Simulation summary

Compound; Space group; System; Method; Remark; Result
CCCC* dissociation to 2 C2* on the Si termination of CoSi2(111); -; -; rev-vdW-DF2; "not checked against measurements; the surface itself rearranges"; reaction energy at infinite separation of the adsorbed species 0.36 eV
reaction Cu(acac)2* → Cu(CH3C(O)CHC(CH2)O)(acac)* + H* on Al-terminated θ-CuAl2(001) precovered with 2.7 CH3CH(CH2)CH3 per nm²; -; 1.83 nm² cell, acac: acetylacetonate; harmonic transition-state theory on r²SCAN+rVV10//rev-vdW-DF2; "the same calculation in rev-vdW-DF2 missed its lab check on clean surfaces' barriers; the surface itself rearranges; it may split as it lands; the search may have missed a lower arrangement of the layer; may be too fast, as any rise to the separated fragments isn't counted"; "log10 k_fwd (s⁻¹) at 200 °C 3.3; log10 k_fwd (s⁻¹) at 300 °C 4.8; log10 k_fwd (s⁻¹) at 400 °C 5.9"
molecule of O2 occupying an interstice of an amorphous InGaZnO4 network quenched at 3 kelvin per picosecond; -; at a site beside a void where it rests at charge 0 as a triplet O2 molecule, with O bonded to no metal, and O bonded to no metal; DD-PBE0; "a learned potential made the glass; not checked against measurements, and a related check on crystals missed; one site in one model"; "(−2/0) thermodynamic transition level below the conduction band edge 0.95 eV; (−1/0) thermodynamic transition level below the conduction band edge 1.11 eV; (−2/−1) thermodynamic transition level below the conduction band edge 0.79 eV"
gaseous MoBr3Cl; -; -; ωB97M-V//ωB97X-D3(BJ); -; ground-state spin multiplicity (2S+1) 3
SiHMe(OEt)2 adsorbed on bare Cu(111); -; coverage 0.67 per nm², intact; r²SCAN+rVV10; this method missed its lab check; adsorption energy E_ads (negative = exothermic) -1.18 eV
gas-phase dissociation Al(hfac)⁻ → Al⁻ + hfac; -; hfac: hexafluoroacetylacetonato; ωB97M-V//ωB97X-D3(BJ); not checked against measurements; dissociation energy at 0 K 7.24 eV
RhCl3/Rh(211) adsorption system; -; -; r²SCAN+rVV10//rev-vdW-DF2; "the same calculation in rev-vdW-DF2 missed its lab check; some starts fell apart, so it may be short-lived; the slab's lower magnetic state isn't used"; "E_ads (negative if bound) -6.70 eV; E_f [reference phases: Rh(s), HCl(g), H2(g)] -4.10 eV"
interstitial F in amorphous In-Ga-Zn oxide (In:Ga:Zn = 10:1:1); -; at a site where it rests at charge -1 as a fluoride ion, with F bonded to Zn at 2.10 Å, In at 2.17 Å, In at 2.35 Å, Fermi level at the conduction band minimum, against ½F2; HISS; "a learned potential made the glass; not checked against measurements; one site in one model"; energy required to form the defect in charge state -1 -3.43 eV
SiOCH, modeled as methylated amorphous SiO2 with 2.8 Si-CH3 and 1.4 OH per nm²; -; reaction O-H* + Ta(NMe2)5 → O-Ta(NMe2)4* + HNMe2 (Ta(NMe2)5 = pentakis(dimethylamido)tantalum), 1.45 nm² cell; ωB97M-V//r²SCAN+rVV10; "not checked against measurements; one patch of a glass that a learned potential made; the slab may have a lower form"; "reaction energy to the adsorbed products, relative to the separated reactants -1.90 eV; reaction energy between isolated reactants and isolated products -1.50 eV; desorption energy E_des of the gas-phase product 0.40 eV"
amorphous In-Zn mixed oxide with a molar In-to-Zn ratio of 1:2; -; O atom (bonded to 1 In and 3 Zn at 2.01 to 2.17 Å), defect-free, quenched sample 1; LAK on r²SCAN geometries; "such values missed their lab check; a learned potential made the glass"; nuclear quadrupole coupling constant C_Q of ¹⁷O 3.53 MHz
regular Si-Si bond with added O near the interface of Si4O5N2 on Si(001); -; 1.0 Å into the Si from interface 1; HISS; "one site in one model; not checked against measurements"; "reaction energy ΔE for passivation with a reservoir of O2 molecules (Fermi level in the middle of the silicon band gap, negative when exothermic) -4.93 eV; passivation reaction energy (negative if exothermic) from H2O, releasing H2 (Fermi level at mid-gap of Si) -2.17 eV"
reaction Nb(CH3)3Cl2(g) + 19/2 SiHCl3(g) → NbSi2(s) + 3 SiCl3CH3(g) + 9/2 SiCl4(g) + 3 H2(g) + 7/2 HCl(g); -; -; rev-vdW-DF2; this method missed its lab check, putting depositions too far uphill; "E_elec(products) − E_elec(reactants) -1.66 eV; free energy change of the reaction at 200 °C, 1 bar of each gas -3.00 eV; free energy change of the reaction at 300 °C, 1 bar of each gas -3.26 eV; free energy change of the reaction at 400 °C, 1 bar of each gas -3.52 eV"
CuAu-I Ga0.5Al0.5As; -; interstitial Ru, an ordered alloy; r²SCAN with HSE06 band edges; a lower state may be missing; most positive stable charge state 2 e
SiH2SiH2 on Ru/Si-terminated RuSi(110) (CsCl prototype); -; -; RPBE//rev-vdW-DF2; "the same calculation in rev-vdW-DF2 missed its lab check; a bond is so stretched that an adsorbate may be little more than its pieces"; formation energy relative to SiH4(g) and H2(g) -1.07 eV
vacancy-compensated Er-doped Pca2₁ HfO2, Er on 12.5% of cation sites and vacancies on 3.12% of O sites; -; stress-free, one quasi-random Hf28Er4O62 cell, single domain, axis 1 the long one and 3 along the polarization as counted from fluorite; r²SCAN+rVV10; not checked against measurements; "elastic stiffness constant C44 80 GPa; elastic stiffness constant C55 61 GPa; elastic stiffness constant C66 107 GPa"
gas-phase reaction AlH2(OiPr) → AlH3 + Me2CO; -; -; PBE0-D3(BJ); -; "magnitude of the imaginary vibrational frequency at the first-order saddle point 268 cm^-1; d_TS(C-H), breaking bond 2.129 angstrom; d_TS(Al-O), breaking bond 1.934 angstrom; interatomic distance between aluminum and hydrogen in the transition state, for the bond that forms 1.648 angstrom"
AuCu3-type LuGa3; -; -; r²SCAN with spin–orbit coupling; not checked against measurements; "specific Sharvin conductance, (001) plane 0.818 ×10¹⁵ S/m²; specific Sharvin conductance, (110) plane 0.819 ×10¹⁵ S/m²; specific Sharvin conductance, (111) plane 0.804 ×10¹⁵ S/m²; orientation-averaged ballistic conductance per unit area 0.819 ×10¹⁵ S/m²"
wurtzite GaN with Sc on 41.7% of the cation sites; -; (0001) film at -2% biaxial strain, one quasi-random Ga28Sc20N48 cell; PBEsol; not checked against measurements; piezoelectrically stiffened longitudinal sound velocity along the c axis 7.18 km/s
YAl3N4 (yttrium aluminum nitride); Cm; interstitial C, an ordered alloy, with the pure elements as reservoirs; r²SCAN with HSE06 band edges; "a lower state may be missing; not checked against measurements"; "midgap formation energy 2.60 eV; lowest-formation-energy charge state at midgap 1 e"
fluorinated m-HfO2(-111) (18.3 F/nm²) with adsorbed SF4; -; coverage 0.76 per nm², intact; r²SCAN+rVV10; "partly dissociated, with a bond stretched by over 18%; the surface is metastable, as it has a lower form; at best metastable, as a reacted form is lower in r2SCAN+rVV10; a bond of the surface opens"; "shortest F-Hf bond length between adsorbate and surface 2.08 angstrom; maximum change in S–F bond length upon adsorption 0.447 angstrom"
Lu2CoGa8; P4/mmm; r2SCAN structure; LAK + Boltzmann transport with a constant mean free path; not checked against measurements; "transverse ordinary magnetoresistance Δρ/ρ_0 (three-axis mean, B × mean free path = 100 T·nm) 2.5 %; transverse ordinary magnetoresistance Δρ/ρ_0 (three-axis mean, B × mean free path = 1000 T·nm) 50 %; orbital contribution to the longitudinal magnetoresistance at Bλ = 100 T nm, averaged over x, y and z 1.1 %; orbital contribution to the longitudinal magnetoresistance at Bλ = 1000 T nm, averaged over x, y and z 11 %"
wurtzite AlN with Zn on 25% of the cation sites and Sn on 25% of the cation sites; -; stress-free, one quasi-random Al24Zn12Sn12N48 cell, single domain; HSE06; not checked against measurements; "piezoelectric constant e33 1.32 C/m2; piezoelectric constant e31 -0.54 C/m2; piezoelectric constant e15 -0.37 C/m2; piezoelectric modulus e31,f of a laterally clamped film -0.95 C/m2"
O-deficient site (V_O) with added F close to the a-Al2O3/a-In3GaZn2O8 interface; -; 1.3 Å into the amorphous Al2O3 from interface 1; r2SCAN; "one site in one model; shallow levels aren't counted"; stable charge q between the valence and conduction band edges of a-In3GaZn2O8 1 e
ZnO (zinc oxide); -; Ta-for-Zn substitution, charge +3, no free-carrier scattering, 1e20 defects/cm³; PBEsol (partly with r²SCAN force constants) + T-matrix and Boltzmann transport; "the same calculation in r2SCAN missed its lab check on dopants that give free carriers; the defect's scattering is probably a little low"; "lattice thermal conductivity perpendicular to the c axis at 300 K 19.5 W/m-K; lattice contribution to the thermal conductivity in the c direction at 300 K 19.1 W/m-K"